Simulation summary

* Si (space group Fd-3m), platinum interstitial at the Lomer edge dislocation, Burgers vector 1/2⟨110⟩, line along ⟨110⟩, glide plane (001), core structure: 5/7 ring, one defect per 15.4 Å of line: r2SCAN meta-GGA (remark: the crystal between the cell's cores is strongly sheared) Pt nearest-neighbour distance at the dislocation core (q = 0) 2.38 Å, Löwdin atomic charge of Pt at the dislocation core (defect charge state 0) 0.30 e, distance r from the core center, most stable site, charge state 0 2.7 Å, ΔV/V (Voronoi) of its most favorable site in the clean core (q = 0) 12.8 %